Relaxed structures from a DFT study of Bi on Co's site at the basal ⟨a⟩ edge dislocation in Co (P63/mmc)

They can include metastable forms and reference structures, such as a clean host or a free molecule. Learned potentials proposed many of the starting structures, and made any amorphous part.

The defect in the dipole's cell (BiCo743, net moment 1231.3 μB), relaxed in RPBE with the first 506 atoms held:
744
Lattice="39.1538 0 0 0.0682 24.4975 2.1788 0 0 8.7151" pbc="T T T"
Co 9.427 5.296 0.511
Co 12.111 5.293 0.528
Co 4.012 5.225 0.642
Co 6.728 5.303 0.561
Co 14.832 5.261 0.603
Co 38.115 0.956 0.746
Co 1.569 1.085 0.725
Co 17.309 1.12 0.718
Co 4.181 1.202 0.7
Co 14.694 1.227 0.691
Co 6.795 1.272 0.68
Co 9.428 1.291 0.673
Co 12.07 1.279 0.676
Co 25.227 4.828 0.71
Co 27.77 4.785 0.712
Co 30.311 4.782 0.713
Co 32.853 4.818 0.712
Co 22.678 4.904 0.705
Co 35.397 4.888 0.71
Co 20.113 5.01 0.694
Co 37.952 4.985 0.704
Co 1.378 5.101 0.686
Co 17.511 5.135 0.667
Co 35.516 0.841 0.763
Co 5.88 9.446 0.857
Co 10.704 9.447 0.927
Co 8.297 9.457 0.914
Co 13.114 9.45 0.887
Co 8.098 3.301 1.234
Co 10.758 3.294 1.22
Co 2.815 3.167 1.345
Co 16.056 3.208 1.316
Co 5.452 3.277 1.287
Co 13.414 3.287 1.257
Co 34.178 2.823 1.438
Co 36.756 2.914 1.421
Co 0.197 3.033 1.391
Co 18.688 3.068 1.37
Co 26.546 6.84 1.409
Co 29.05 6.818 1.407
Co 31.555 6.834 1.409
Co 24.046 6.899 1.417
Co 34.058 6.886 1.416
Co 21.556 6.989 1.432
Co 36.555 6.968 1.428
Co 39.034 7.077 1.449
Co 33.972 10.98 1.388
Co 36.426 11.074 1.426
Co 36.335 15.195 1.408
Co 19.091 7.109 1.463
Co 2.326 7.209 1.496
Co 16.668 7.256 1.538
Co 19.27 11.233 1.478
Co 38.873 11.199 1.466
Co 2.159 11.333 1.507
Co 16.831 11.371 1.524
Co 38.774 15.333 1.453
Co 2.073 15.455 1.482
Co 4.541 15.55 1.504
Co 16.923 15.485 1.489
Co 7.018 15.61 1.521
Co 9.498 15.634 1.53
Co 11.977 15.621 1.527
Co 14.454 15.571 1.511
Co 4.726 7.351 1.606
Co 4.603 11.448 1.552
Co 7.053 11.51 1.598
Co 9.497 11.519 1.625
Co 11.937 11.513 1.614
Co 14.385 11.471 1.573
Co 7.105 7.394 1.748
Co 14.284 7.38 1.679
Co 9.499 7.357 1.81
Co 11.901 7.366 1.789
Co 8.084 5.301 2.708
Co 10.768 5.293 2.689
Co 13.466 5.29 2.739
Co 2.685 5.163 2.847
Co 16.184 5.202 2.819
Co 5.364 5.279 2.782
Co 24.104 8.946 2.848
Co 26.58 8.887 2.831
Co 29.059 8.865 2.824
Co 31.539 8.88 2.83
Co 34.017 8.931 2.846
Co 36.408 13.135 2.837
Co 36.248 17.255 2.838
Co 36.815 0.895 2.934
Co 0.264 1.021 2.915
Co 2.875 1.147 2.892
Co 5.487 1.244 2.867
Co 16.001 1.18 2.883
Co 8.109 1.286 2.854
Co 10.75 1.288 2.852
Co 13.384 1.26 2.861
Co 26.499 4.802 2.89
Co 29.041 4.779 2.891
Co 31.582 4.795 2.891
Co 34.124 4.849 2.89
Co 23.953 4.862 2.887
Co 36.673 4.933 2.886
Co 0.084 5.042 2.875
Co 21.398 4.954 2.88
Co 18.818 5.07 2.862
Co 21.639 9.041 2.872
Co 36.488 9.019 2.867
Co 38.945 9.135 2.894
Co 19.189 9.169 2.905
Co 2.234 9.27 2.934
Co 38.848 13.268 2.879
Co 2.138 13.397 2.919
Co 16.854 13.429 2.932
Co 38.682 17.392 2.898
Co 2 17.507 2.923
Co 4.494 17.596 2.936
Co 14.507 17.618 2.94
Co 6.996 17.656 2.944
Co 9.501 17.681 2.947
Co 12.005 17.668 2.946
Co 1.774 21.559 2.94
Co 4.356 21.657 2.92
Co 6.929 21.723 2.91
Co 12.077 21.736 2.91
Co 14.652 21.68 2.919
Co 9.502 21.751 2.907
Co 16.754 9.315 2.956
Co 4.665 9.403 2.997
Co 14.325 9.43 3.032
Co 4.591 13.5 2.958
Co 14.402 13.522 2.971
Co 7.047 13.562 2.987
Co 9.499 13.581 2.998
Co 11.949 13.57 2.994
Co 38.328 21.434 2.974
Co 9.501 9.449 3.107
Co 7.091 9.462 3.068
Co 11.908 9.45 3.091
Co 6.774 3.299 3.437
Co 9.428 3.297 3.399
Co 12.088 3.293 3.412
Co 1.503 3.099 3.549
Co 17.375 3.14 3.523
Co 4.133 3.23 3.496
Co 14.736 3.26 3.465
Co 32.892 2.789 3.622
Co 35.466 2.864 3.609
Co 19.995 3.001 3.57
Co 38.051 2.971 3.586
Co 27.798 6.824 3.586
Co 30.302 6.821 3.586
Co 22.799 6.94 3.602
Co 25.295 6.865 3.591
Co 32.807 6.855 3.591
Co 35.308 6.923 3.6
Co 20.319 7.046 3.622
Co 37.798 7.02 3.615
Co 1.109 7.141 3.646
Co 32.744 10.949 3.552
Co 35.2 11.022 3.585
Co 37.65 11.134 3.625
Co 37.553 15.265 3.612
Co 0.845 15.397 3.647
Co 3.142 19.59 3.646
Co 15.861 19.616 3.647
Co 5.689 19.667 3.643
Co 8.231 19.712 3.642
Co 10.772 19.718 3.642
Co 13.314 19.685 3.644
Co 36.955 23.383 3.635
Co 0.411 23.512 3.613
Co 3.012 23.633 3.595
Co 5.606 23.722 3.579
Co 13.402 23.739 3.573
Co 15.998 23.662 3.589
Co 8.2 23.768 3.565
Co 10.802 23.773 3.561
Co 17.873 7.18 3.671
Co 3.531 7.281 3.721
Co 0.939 11.266 3.665
Co 18.051 11.304 3.68
Co 3.38 11.396 3.708
Co 15.61 11.429 3.727
Co 3.305 15.506 3.672
Co 15.69 15.533 3.68
Co 5.779 15.585 3.692
Co 8.258 15.627 3.706
Co 10.738 15.632 3.709
Co 13.216 15.601 3.699
Co 37.147 19.369 3.677
Co 0.583 19.487 3.654
Co 15.473 7.331 3.782
Co 5.828 11.487 3.755
Co 8.277 11.519 3.794
Co 10.717 11.517 3.803
Co 13.16 11.499 3.775
Co 5.916 7.396 3.861
Co 13.095 7.382 3.925
Co 8.299 7.373 3.97
Co 10.701 7.354 3.988
Co 6.728 5.302 4.919
Co 9.427 5.296 4.868
Co 12.111 5.294 4.886
Co 14.694 1.227 5.049
Co 6.795 1.272 5.037
Co 9.428 1.291 5.031
Co 12.07 1.279 5.034
Co 1.378 5.101 5.043
Co 17.511 5.135 5.024
Co 4.011 5.226 4.999
Co 14.831 5.261 4.96
Co 25.342 8.911 5.017
Co 27.82 8.871 5.004
Co 30.299 8.868 5.004
Co 32.779 8.901 5.016
Co 22.87 8.989 5.038
Co 35.254 8.971 5.035
Co 35.186 13.076 4.993
Co 37.628 13.2 5.037
Co 35.516 0.841 5.121
Co 38.115 0.956 5.104
Co 1.569 1.085 5.083
Co 17.309 1.12 5.075
Co 4.181 1.202 5.058
Co 25.227 4.828 5.067
Co 27.77 4.785 5.07
Co 30.311 4.782 5.07
Co 32.853 4.818 5.07
Co 22.678 4.904 5.063
Co 35.397 4.888 5.068
Co 20.113 5.01 5.052
Co 37.952 4.985 5.061
Co 20.412 9.102 5.065
Co 37.719 9.074 5.058
Co 1.014 9.201 5.09
Co 17.97 9.241 5.106
Co 3.45 9.34 5.14
Co 0.915 13.334 5.078
Co 18.077 13.368 5.088
Co 3.363 13.453 5.117
Co 15.628 13.481 5.131
Co 37.459 17.326 5.054
Co 0.76 17.452 5.092
Co 3.245 17.555 5.109
Co 5.744 17.63 5.119
Co 13.257 17.647 5.123
Co 15.755 17.58 5.113
Co 8.248 17.673 5.125
Co 10.753 17.679 5.126
Co 0.477 21.499 5.134
Co 3.067 21.612 5.108
Co 15.941 21.639 5.106
Co 5.642 21.695 5.093
Co 8.215 21.742 5.087
Co 10.789 21.749 5.087
Co 13.364 21.713 5.092
Co 5.88 9.446 5.214
Co 15.539 9.382 5.171
Co 13.114 9.45 5.245
Co 5.819 13.536 5.153
Co 8.274 13.576 5.174
Co 10.724 13.579 5.176
Co 13.175 13.552 5.164
Co 37.018 21.367 5.176
Co 10.704 9.447 5.285
Co 8.297 9.457 5.272
Co 5.452 3.278 5.645
Co 8.099 3.301 5.591
Co 10.759 3.294 5.577
Co 13.414 3.287 5.615
Co 0.197 3.033 5.748
Co 18.688 3.068 5.727
Co 2.815 3.167 5.703
Co 16.056 3.208 5.674
Co 33.972 10.98 5.746
Co 6.902 23.75 5.75
Co 9.5 23.775 5.739
Co 12.103 23.761 5.744
Co 34.178 2.823 5.795
Co 36.756 2.914 5.778
Co 26.546 6.84 5.767
Co 29.05 6.818 5.765
Co 31.555 6.834 5.767
Co 24.046 6.899 5.774
Co 34.058 6.886 5.774
Co 21.556 6.989 5.789
Co 36.555 6.968 5.786
Co 19.091 7.109 5.82
Co 39.034 7.077 5.806
Co 36.426 11.074 5.784
Co 19.27 11.233 5.835
Co 38.873 11.199 5.823
Co 36.335 15.195 5.766
Co 38.774 15.333 5.81
Co 2.073 15.455 5.839
Co 16.923 15.485 5.847
Co 38.447 19.429 5.842
Co 1.865 19.542 5.828
Co 4.416 19.633 5.823
Co 6.96 19.694 5.821
Co 9.501 19.72 5.82
Co 12.043 19.706 5.822
Co 14.587 19.655 5.824
Co 35.649 23.324 5.827
Co 38.261 23.447 5.803
Co 1.712 23.575 5.783
Co 17.298 23.608 5.777
Co 4.309 23.683 5.766
Co 14.7 23.706 5.76
Co 2.326 7.209 5.854
Co 16.668 7.256 5.895
Co 2.159 11.333 5.865
Co 4.603 11.448 5.91
Co 16.831 11.371 5.882
Co 14.385 11.471 5.93
Co 4.541 15.55 5.861
Co 7.018 15.61 5.879
Co 9.498 15.634 5.888
Co 11.977 15.621 5.884
Co 14.454 15.571 5.869
Co 4.726 7.352 5.964
Co 14.284 7.38 6.036
Co 7.053 11.51 5.956
Co 9.497 11.519 5.982
Co 11.937 11.513 5.972
Co 7.105 7.393 6.106
Co 11.901 7.366 6.147
Co 9.498 7.357 6.167
Co 10.768 5.293 7.047
Co 5.364 5.28 7.14
Co 8.084 5.301 7.065
Co 13.467 5.29 7.097
Co 2.875 1.147 7.249
Co 5.487 1.244 7.225
Co 16.001 1.18 7.24
Co 8.109 1.286 7.211
Co 10.75 1.288 7.21
Co 13.385 1.26 7.218
Co 26.499 4.802 7.247
Co 29.041 4.779 7.249
Co 31.582 4.795 7.249
Co 34.124 4.849 7.248
Co 23.953 4.862 7.244
Co 36.673 4.933 7.244
Co 0.084 5.042 7.233
Co 21.398 4.954 7.237
Co 18.818 5.07 7.22
Co 2.685 5.163 7.205
Co 16.184 5.202 7.176
Co 24.104 8.946 7.205
Co 26.58 8.887 7.188
Co 29.059 8.865 7.181
Co 31.539 8.88 7.188
Co 34.017 8.931 7.204
Co 21.639 9.041 7.229
Co 36.488 9.019 7.225
Co 36.408 13.135 7.194
Co 38.848 13.268 7.237
Co 36.248 17.255 7.195
Co 36.815 0.895 7.292
Co 0.264 1.021 7.273
Co 38.945 9.135 7.252
Co 19.189 9.169 7.262
Co 2.234 9.27 7.291
Co 16.754 9.314 7.314
Co 2.138 13.397 7.276
Co 16.854 13.429 7.289
Co 4.591 13.5 7.315
Co 14.402 13.522 7.328
Co 7.047 13.562 7.345
Co 38.682 17.392 7.256
Co 2 17.507 7.28
Co 4.494 17.596 7.293
Co 14.507 17.618 7.297
Co 6.996 17.656 7.302
Co 9.501 17.681 7.305
Co 12.005 17.668 7.304
Co 38.328 21.434 7.332
Co 1.774 21.558 7.298
Co 4.356 21.658 7.278
Co 6.929 21.723 7.268
Co 12.077 21.736 7.267
Co 14.652 21.68 7.276
Co 9.502 21.751 7.265
Co 4.665 9.403 7.354
Co 14.325 9.43 7.389
Co 7.091 9.461 7.426
Co 11.908 9.45 7.449
Co 9.499 13.581 7.356
Co 11.949 13.57 7.351
Co 9.501 9.449 7.464
Co 6.773 3.299 7.794
Co 9.428 3.296 7.756
Co 12.088 3.293 7.769
Co 14.736 3.26 7.823
Co 19.995 3.001 7.927
Co 38.051 2.971 7.944
Co 1.503 3.099 7.906
Co 17.375 3.14 7.881
Co 4.133 3.23 7.853
Co 27.798 6.824 7.944
Co 30.302 6.821 7.944
Co 25.295 6.865 7.948
Co 32.807 6.855 7.948
Co 32.744 10.949 7.909
Co 35.2 11.022 7.943
Co 5.605 23.722 7.937
Co 13.402 23.739 7.93
Co 15.998 23.662 7.947
Co 8.2 23.768 7.922
Co 10.802 23.773 7.919
Co 32.892 2.789 7.979
Co 35.466 2.864 7.967
Co 22.799 6.94 7.959
Co 35.308 6.923 7.958
Co 20.319 7.046 7.98
Co 37.798 7.02 7.973
Co 1.109 7.141 8.003
Co 17.873 7.18 8.028
Co 37.65 11.134 7.982
Co 0.939 11.266 8.022
Co 18.051 11.304 8.037
Co 37.553 15.265 7.969
Co 0.845 15.397 8.005
Co 3.305 15.506 8.03
Co 15.69 15.532 8.037
Co 5.779 15.585 8.049
Co 37.147 19.368 8.035
Co 0.583 19.487 8.012
Co 3.142 19.59 8.003
Co 15.861 19.616 8.005
Co 5.689 19.667 8
Co 8.231 19.712 7.999
Co 10.772 19.718 8
Co 13.314 19.685 8.001
Co 36.955 23.383 7.993
Co 0.411 23.512 7.971
Co 3.012 23.633 7.953
Co 3.531 7.281 8.078
Co 15.473 7.33 8.139
Co 3.38 11.396 8.066
Co 15.61 11.429 8.085
Co 5.828 11.487 8.112
Co 13.16 11.5 8.132
Co 8.258 15.627 8.063
Co 10.738 15.632 8.067
Co 13.216 15.601 8.056
Co 5.916 7.397 8.218
Co 8.276 11.519 8.152
Co 10.717 11.517 8.16
Co 8.298 7.372 8.327
Co 10.701 7.354 8.346
Co 13.095 7.382 8.282
Co 35.186 13.076 9.35
Co 25.342 8.911 9.374
Co 27.82 8.871 9.362
Co 30.299 8.868 9.361
Co 32.779 8.901 9.373
Co 22.87 8.989 9.395
Co 35.254 8.971 9.392
Co 20.412 9.102 9.423
Co 37.719 9.074 9.416
Co 1.014 9.201 9.448
Co 37.628 13.2 9.395
Co 0.915 13.334 9.435
Co 18.077 13.368 9.446
Co 37.459 17.326 9.411
Co 0.76 17.452 9.449
Co 5.642 21.695 9.45
Co 8.215 21.742 9.444
Co 10.789 21.749 9.444
Co 13.364 21.713 9.449
Co 17.97 9.241 9.464
Co 3.45 9.34 9.498
Co 15.539 9.382 9.529
Co 3.363 13.453 9.475
Co 5.819 13.536 9.511
Co 15.628 13.481 9.489
Co 8.274 13.576 9.531
Co 10.724 13.579 9.534
Co 13.175 13.551 9.521
Co 3.245 17.555 9.466
Co 5.744 17.63 9.477
Co 13.257 17.647 9.48
Co 15.755 17.58 9.471
Co 8.248 17.673 9.482
Co 10.753 17.679 9.484
Co 37.018 21.367 9.533
Co 0.477 21.499 9.492
Co 3.066 21.612 9.465
Co 15.941 21.639 9.463
Co 1.712 23.575 10.14
Co 17.298 23.608 10.134
Co 4.309 23.683 10.124
Co 6.902 23.75 10.108
Co 14.7 23.706 10.117
Co 9.5 23.776 10.097
Co 12.103 23.761 10.102
Co 38.447 19.429 10.2
Co 1.865 19.542 10.185
Co 4.416 19.632 10.18
Co 6.96 19.694 10.178
Co 9.501 19.72 10.178
Co 12.043 19.706 10.179
Co 14.587 19.655 10.181
Co 35.649 23.324 10.184
Co 38.261 23.447 10.16
Co 19.917 0.996 0.737
Co 27.729 0.728 0.787
Co 30.341 0.743 0.785
Co 25.122 0.776 0.771
Co 32.931 0.77 0.775
Co 22.518 0.881 0.752
Co 29.032 2.749 1.444
Co 23.881 2.84 1.428
Co 26.457 2.77 1.441
Co 31.609 2.772 1.446
Co 21.292 2.945 1.407
Co 26.615 10.924 1.364
Co 29.067 10.907 1.359
Co 31.519 10.926 1.366
Co 24.159 10.987 1.395
Co 21.709 11.098 1.437
Co 24.248 15.086 1.352
Co 33.908 15.072 1.35
Co 21.816 15.225 1.421
Co 19.377 15.365 1.46
Co 26.704 16.929 2.577
Co 31.477 17.098 2.609
Co 29.085 17.153 2.571
Co 29.079 12.956 2.735
Co 24.309 17.116 2.738
Co 33.854 17.123 2.729
Co 24.17 13.03 2.797
Co 26.631 12.957 2.757
Co 31.517 12.978 2.755
Co 33.965 13.029 2.794
Co 21.733 13.163 2.844
Co 23.825 0.828 2.945
Co 34.223 0.799 2.949
Co 21.223 0.93 2.926
Co 18.613 1.059 2.906
Co 19.297 13.301 2.888
Co 21.909 17.287 2.852
Co 19.471 17.423 2.9
Co 16.997 17.532 2.925
Co 17.223 21.591 2.931
Co 26.426 0.743 2.961
Co 29.032 0.739 2.972
Co 31.632 0.746 2.963
Co 24.97 21.339 3.002
Co 35.713 21.305 3.016
Co 22.398 21.356 2.985
Co 19.805 21.475 2.951
Co 30.47 21.218 3.096
Co 33.089 21.213 3.065
Co 27.872 21.312 3.076
Co 30.28 15.033 3.449
Co 27.842 10.912 3.541
Co 30.293 10.912 3.54
Co 25.456 14.994 3.492
Co 27.881 14.992 3.451
Co 32.695 15.037 3.496
Co 25.171 2.801 3.615
Co 27.744 2.756 3.623
Co 30.321 2.757 3.624
Co 22.588 2.89 3.598
Co 22.931 11.037 3.595
Co 25.385 10.951 3.558
Co 20.488 11.165 3.636
Co 35.122 15.128 3.56
Co 23.032 15.153 3.571
Co 20.598 15.298 3.621
Co 18.398 19.518 3.65
Co 23.791 23.322 3.65
Co 21.191 23.428 3.622
Co 18.592 23.551 3.605
Co 18.152 15.427 3.654
Co 34.523 19.248 3.727
Co 23.476 19.266 3.68
Co 20.96 19.404 3.661
Co 26.444 23.219 3.659
Co 29.133 23.235 3.683
Co 31.75 23.234 3.677
Co 34.352 23.28 3.66
Bi 26.378 19.21 3.777
Co 31.824 19.191 3.807
Co 29.295 19.2 3.855
Co 27.924 17.029 4.787
Co 30.302 17.113 4.762
Co 32.677 17.089 4.842
Co 27.853 12.954 4.925
Co 30.295 12.965 4.919
Co 25.468 16.954 4.886
Co 25.402 12.984 4.962
Co 32.74 12.995 4.952
Co 22.951 13.087 4.998
Co 20.516 13.233 5.045
Co 23.111 17.22 4.992
Co 35.049 17.185 4.971
Co 30.335 0.732 5.146
Co 25.129 0.776 5.135
Co 32.929 0.765 5.133
Co 22.523 0.869 5.111
Co 19.918 0.993 5.094
Co 20.694 17.359 5.06
Co 18.237 17.481 5.093
Co 21.113 21.409 5.147
Co 18.515 21.534 5.118
Co 27.724 0.731 5.152
Co 34.399 21.247 5.218
Co 23.75 21.261 5.207
Co 29.11 21.2 5.299
Co 31.765 21.197 5.267
Co 26.435 21.311 5.368
Co 29.085 15.021 5.624
Co 31.49 15.022 5.649
Co 26.614 10.926 5.726
Co 29.069 10.908 5.719
Co 31.519 10.925 5.723
Co 26.673 14.998 5.659
Co 24.233 15.058 5.719
Co 33.91 15.071 5.709
Co 29.033 2.75 5.801
Co 23.881 2.84 5.784
Co 26.457 2.775 5.799
Co 31.607 2.769 5.801
Co 21.294 2.942 5.763
Co 24.156 10.988 5.755
Co 21.708 11.097 5.795
Co 21.813 15.227 5.777
Co 19.376 15.366 5.818
Co 19.679 19.462 5.832
Co 17.127 19.569 5.827
Co 33.048 23.244 5.847
Co 25.112 23.263 5.84
Co 22.506 23.355 5.809
Co 19.894 23.486 5.79
Co 33.174 19.204 5.947
Co 22.259 19.339 5.855
Co 35.845 19.307 5.876
Co 27.798 23.227 5.853
Co 30.431 23.216 5.855
Co 24.886 19.172 6.028
Co 30.5 19.185 6.029
Co 27.913 19.173 6.129
Co 29.105 17.104 6.933
Co 26.69 17.119 6.953
Co 31.49 17.095 6.969
Co 26.628 12.964 7.124
Co 29.073 12.962 7.098
Co 31.515 12.976 7.112
Co 24.296 17.09 7.116
Co 33.86 17.12 7.089
Co 24.178 13.033 7.163
Co 33.964 13.028 7.152
Co 21.734 13.159 7.2
Co 19.297 13.301 7.245
Co 21.907 17.29 7.212
Co 26.426 0.746 7.319
Co 29.035 0.728 7.327
Co 31.636 0.746 7.316
Co 23.82 0.822 7.298
Co 34.225 0.8 7.305
Co 21.218 0.931 7.279
Co 18.611 1.06 7.263
Co 19.469 17.422 7.258
Co 16.997 17.532 7.283
Co 22.421 21.337 7.345
Co 19.808 21.474 7.307
Co 17.224 21.591 7.288
Co 33.087 21.211 7.42
Co 35.712 21.304 7.373
Co 25.072 21.206 7.451
Co 27.774 21.2 7.509
Co 30.446 21.2 7.46
Co 27.876 15.027 7.802
Co 30.284 15.026 7.814
Co 25.386 10.95 7.914
Co 27.842 10.911 7.897
Co 30.293 10.914 7.899
Co 25.461 15.038 7.853
Co 32.698 15.036 7.855
Co 23.023 15.139 7.934
Co 35.123 15.127 7.919
Co 25.17 2.8 7.971
Co 27.744 2.754 7.979
Co 30.321 2.756 7.98
Co 22.588 2.889 7.954
Co 22.931 11.039 7.953
Co 20.488 11.164 7.994
Co 20.596 15.297 7.978
Co 18.151 15.427 8.012
Co 20.962 19.403 8.015
Co 18.4 19.518 8.006
Co 26.447 23.214 8.019
Co 29.108 23.217 8.027
Co 31.742 23.223 8.03
Co 23.813 23.304 7.994
Co 34.35 23.279 8.017
Co 21.198 23.42 7.975
Co 18.593 23.551 7.962
Co 34.518 19.248 8.085
Co 23.573 19.26 8.053
Co 26.39 19.201 8.162
Co 29.15 19.191 8.203
Co 31.826 19.192 8.164
Co 27.884 17.117 9.093
Co 30.285 17.119 9.118
Co 25.51 17.105 9.195
Co 32.668 17.093 9.199
Co 25.397 12.989 9.315
Co 27.859 12.959 9.279
Co 30.294 12.97 9.28
Co 32.739 12.995 9.31
Co 23.115 17.209 9.345
Co 35.047 17.185 9.329
Co 22.953 13.092 9.361
Co 20.516 13.233 9.402
Co 20.696 17.36 9.418
Co 18.237 17.481 9.45
Co 23.704 21.295 9.541
Co 21.101 21.415 9.5
Co 18.513 21.535 9.474
Co 29.15 21.219 9.639
Co 31.779 21.207 9.619
Co 34.401 21.248 9.575
Co 26.419 21.191 9.658
Co 26.67 14.988 9.979
Co 29.077 15.041 9.983
Co 31.487 15.028 10.007
Co 19.892 23.489 10.148
Co 24.814 19.221 10.167
Co 22.237 19.341 10.202
Co 35.845 19.307 10.233
Co 19.675 19.462 10.189
Co 17.126 19.569 10.184
Co 27.782 23.217 10.19
Co 30.433 23.224 10.212
Co 33.05 23.248 10.205
Co 25.121 23.264 10.171
Co 22.498 23.367 10.167
Co 27.914 19.212 10.274
Co 33.174 19.207 10.302
Co 30.505 19.202 10.358
